First-principles data

When I₂Na [C2/c, No. 15] is calculated with r2SCAN+rVV10, the calculated SOC-corrected band gap is 0.00 eV.

When Ba₆HI₃Pt₂ [C2/m, No. 12] is calculated with r2SCAN+rVV10, the electric field gradient Vzz at H is -0.03 ×10²¹ V/m².

When Pd₂RhSc₃ [P4/mmm, No. 123] is calculated with r2SCAN meta-GGA, the plasma frequency is 5.74 eV, the √⟨v_F²⟩ is 6.31 ×10⁵ m/s, the interconnect figure of merit ρλ is 9.92 ×10⁻¹⁶ Ω m², the min. plasma freq. is 5.39 eV, the highest plasma frequency ωp in any direction is 6.37 eV and the resistivity–mean free path product along the best axis is 8.60 ×10⁻¹⁶ Ω m².

When K4HgBi2 [R-3m] is calculated with r2SCAN+rVV10, the electron eff. mass (ab plane) is 0.27 m_0 and the electron effective mass along [001] is 0.17 m_0.